Simulation summary

[binary-encounter-Bethe (BEB) theory on G0W0 levels//ωB97X-D3(BJ)] gaseous SbMe3, name: trimethylantimony (remark: this method missed its lab check): peak total electron-impact ionisation cross-section = 15.0 Å²
[PBEsol] 5-atom Nb cluster on θ-TaN(0001) terminated by one monolayer of NH in the next N positions, lowest-energy 3D or upright configuration (remark: the heaped form may be barely stable, or a saddle; an idealized termination): minimum Nb-Nb interatomic distance in the cluster = 2.12 Å, d_min to surface N = 2.03 Å, net Bader charge of the cluster = 2.51 e, total Hirshfeld spin moment of the cluster = 0.0 μ_B, cluster–support adhesion energy, E_adh (gas-phase cluster fixed in the adsorbed geometry as reference, positive for binding) = 10.42 eV